DFT results

| compound | symmetry | case | method | remark | result |
|---|---|---|---|---|---|
| In3Al2GaSe4Te2 | - | sheet, +1.5% uniaxial strain along a shortest lattice vector | PBE+D4 | - | mean electron effective mass 0.21 m_e |
| GaB₃N₃P | Pmm2, no. 25 | under 2 GPa | GFN1-xTB (tight binding) | - | volume 10.9 Å³/atom |
| AgMo | R3̄m, no. 166 | - | EAM (force field) | - | volume 17.4 Å³/atom |
| SrGa2 | P6/mmm | -4.5% uniaxial strain along [1-100], other dimensions held | r2SCAN meta-GGA | - | lowest optical phonon at the zone centre (negative if imaginary) 69.06 cm⁻¹ |
| chalcopyrite GaCuSe₂ | - | under biaxial strain of +1.6% in the (001) plane | DFT-LDA | - | lowest optical phonon at the zone centre (negative if imaginary) 67.78 cm⁻¹ |
| GeCr2SiTe6 | R3 | +2.25% shear strain between [1-100] and [11-20] | DFT-LDA | - | net magnetic moment 0.60 μB/atom |
| B₂NP | P3̄m1, no. 164 | - | GFN1-xTB (tight binding) | - | density of states within about 0.2 eV of the Fermi level 0.128 states/eV per atom |
| TiNF | F4̄3m, no. 216 | - | HSE06 hybrid DFT | - | calculated smallest direct gap 3.758 eV |
| TiZrGe₂ | Pmma, no. 51 | under biaxial strain of +1% in the (001) plane | DFT (PBE) | - | density of states within about 0.4 eV of the Fermi level 0.585 states/eV per atom; energy relative to the unstrained cell 2.377 meV/atom; mean in-plane stress, positive in tension 2.039 GPa |
| WNbO₄ | Cmmm, no. 65 | - | DFT (PBE) | - | lattice constant a 7.035 Å; lattice constant b 7.101 Å; lattice constant c 2.799 Å; density 8.095 g/cm³; mean distance to the nearest neighbour 2.009 Å; shortest distance from W to its first shell of neighbours 1.973 Å |
| VMo₂WSe₈ | P6̄m2, no. 187 | under biaxial strain of +0.5% in the (0001) plane | PBE+D3(BJ) | - | lattice constant a 3.298 Å; lattice constant c 25.17 Å; density 7.413 g/cm³; mean distance to the nearest neighbour 2.520 Å; shortest distance from Mo to its first shell of neighbours 2.529 Å; longest distance from Mo to its first shell of neighbours 2.530 Å |
| ZrHfS₂Se₂ | - | two-dimensional structure, biaxial strain ε∥ = +0.75% | PBE0@PBE | - | calculated smallest direct gap 2.454 eV |
| NbW2VSi5 | Cm | - | PET-OMat-S (machine-learned potential) | without LO-TO splitting | highest zone-center phonon frequency 402 cm-1 |
| AlRuLa₂O₆ | I4/m, no. 87 | under biaxial strain of +0.5% in the (001) plane | SevenNet-0 (machine-learned potential) | - | energy relative to the unstrained cell 0.429 meV/atom; mean in-plane stress, positive in tension 1.061 GPa |
| Al4Sb3Bi | P-4m2 | on the lattice of Ga4Sb3Bi | DFT (PBE) | - | elastic constant C33 70.59 GPa; elastic constant C44 34.52 GPa; Poisson's ratio (Hill average) 0.257; longitudinal speed of sound in a polycrystal 4.271 km/s; transverse speed of sound in a polycrystal 2.441 km/s; elastic Debye temperature 257.4 K |
| Al₂GaInSe₆ | R3, no. 146 | uniaxially strained by +2% along [112̄0] | HSE06@PBE | doubtful: the step to a band edge, which was taken from another method's bands, may not hold here | calculated smallest direct gap 1.027 eV |